Simulation summary

| crystal | system | method | remark | quadrupole coupling C_Q of ¹⁷O [MHz] |
|---|---|---|---|---|
| a-InGaZnO (In:Ga:Zn = 5:1:6) | O atom (bonded to 4 Zn; 2.89 Å from the defect) at interstitial H (charge -1; as H on metal; nearest metals Zn at 1.7 Å, In at 2.0 Å, In at 2.8 Å, In at 3.0 Å and Zn at 3.1 Å) | HSE06 on r2SCAN geometries | such values missed their lab check; a learned potential made the glass; usually not the lowest form at this charge; the sign means little, as η is near 1 | -0.65 |
| a-InGaZnO4 | O atom (bonded to 2 In, 1 Ga and 1 Zn; 3.01 Å from the defect) at interstitial H (charge -1; as a hydroxyl; nearest metals Zn at 2.3 Å, Ga at 2.4 Å, Zn at 2.6 Å, Ga at 2.7 Å and Zn at 2.7 Å) | HSE06 on r2SCAN geometries | such values missed their lab check; a learned potential made the glass; the structure isn't a minimum in HSE06; it may ionize in a larger cell; metals trap two of the electrons, and in HSE06 such forms are almost never as stable as charge +1; includes a lasting rearrangement of the glass; the sign means little, as η is near 1 | -1.75 |